Simulation summary

With r2SCAN+rVV10, we obtain for MgSe(100) [Fm-3m] with a BaTiO3(100) [Amm2] overlayer a work of separation W_sep of 1.01 J/m² and a shortest interatomic distance across the interface of 2.64 Å. With r2SCAN+rVV10, we obtain for MgTa2O6(100) [P4_2/mnm] with a MoB(001) [I4_1/amd] overlayer (remark: this method failed a lab check: work of separation) a work of separation W_sep of 1.27 J/m². With r2SCAN+rVV10, we obtain for Au(001) on AlN(10−10) (wurtzite structure) (remark: this method failed its lab check) a work of separation W_sep of 1.84 J/m², a work of adhesion (lesser of the work of separation and twice the metal surface energy) of 1.84 J/m² and a Young's contact angle of 71 degrees. With r2SCAN+rVV10, we obtain for Ag2ZnSnS4(001) [I-42m] with a BaWO4(001) [I4_1/a] overlayer a work of separation W_sep of 0.55 J/m², a shortest interatomic distance across the interface of 2.51 Å and an interfacial dipole energy of -0.56 eV. With r2SCAN+rVV10, we obtain for HfS2(0001) [P-3m1] with a Ca2Sn(001) [Pnma] overlayer a work of separation W_sep of 0.95 J/m², a shortest interatomic distance across the interface of 2.71 Å and an interfacial dipole energy of -2.31 eV. With r2SCAN+rVV10, we obtain for I4/mmm Ba2ZrO4(001) on I-42m Cu2CdGeTe4(001) a work of separation W_sep of 0.77 J/m², a shortest interatomic distance across the interface of 1.90 Å and an interfacial dipole energy of -1.87 eV. With r2SCAN+rVV10, we obtain for PbSe(111) [Fm-3m] with a Ge2Sb2Te5(0001) [P-3m1] overlayer a work of separation W_sep of 0.36 J/m², a shortest interatomic distance across the interface of 3.44 Å and an interfacial dipole energy of 0.29 eV. With r2SCAN+rVV10, we obtain for HoN(100) [Fm-3m] with a Cs2PbCl6(100) [Fm-3m] overlayer a work of separation W_sep of 0.31 J/m², a shortest interatomic distance across the interface of 2.97 Å and an interfacial dipole energy of 1.16 eV.